Mg$_5$Sn$_2$Ge$_2$ (Cmce) | DFT (r2SCAN) | ⟨V$_{Bader}$⟩(Mg) 7.2 Å^3 | ⟨V$_{Bader}$⟩(Sn) 42.6 Å^3 | ⟨V$_{Bader}$⟩(Ge) 36.9 Å^3
La$_2$Pd$_5$Si$_3$ (Cmc2$_1$) | DFT (r2SCAN) | ⟨q$_{Bader}$⟩(La) 1.62 e | ⟨q$_{Bader}$⟩(Pd) -0.81 e | ⟨q$_{Bader}$⟩(Si) 0.27 e
SrScZn$_{17}$ (R3m) | DFT (r2SCAN) | absorptive part of the interband relative permittivity at 0.5 eV 143 | absorptive part of the interband relative permittivity at 0.75 eV 74 | absorptive part of the interband relative permittivity at 1 eV 39 | absorptive part of the interband relative permittivity at 1.25 eV 31 | absorptive part of the interband relative permittivity at 1.5 eV 30 | absorptive part of the interband relative permittivity at 2 eV 29
Nb$_3$ZnC (Cmcm) | DFT (r2SCAN) | orbital-resolved DOS at E$_F$ for Nb 4d (eV⁻¹ per Nb atom) 0.87 | orbital-resolved DOS at E$_F$ for Zn 3d (eV⁻¹ per Zn atom) 0.035 | orbital-resolved DOS at E$_F$ for C 2p (eV⁻¹ per C atom) 0.047
La$_2$Zn$_3$Ge$_4$ (Cmce) | DFT (r2SCAN) | n(La 5d) per atom summed over filled states 2.4 | La 5d-band center vs. E$_F$ (occupied states) -2.73 eV | n(La 4f) per atom summed over filled states 0.2 | La 4f-band center vs. E$_F$ (occupied states) -1.47 eV | n(Zn 3d) per atom summed over filled states 9.9 | Zn 3d-band center vs. E$_F$ (occupied states) -7.43 eV
LaNiIn5 (P4/mmm) | DFT (r2SCAN) | unscreened intraband plasma energy 5.10 eV | minimum unscreened plasma energy over polarizations 4.41 eV | lowest-energy plasmon 12.16 eV | localized surface plasmon resonance quality factor −ε$_1$/ε$_2$ at 633 nm 0.31 | total solar absorptance of an opaque surface 34 % | fraction of daylight transmitted by a 10-nm-thick film 17 %
SrHgF$_6$ (R$\bar{3}$m) | hybrid DFT (HSE06) | theoretical E$_g$ (direct) 2.35 eV | bandgap calculated with spin–orbit coupling (SOC) 2.25 eV
Na$_2$H$_2$P$_2$O$_7$ (Fddd) | DFT (r2SCAN) | hole effective mass along the a axis 9.6 m_e | c-axis hole effective mass 31 m_e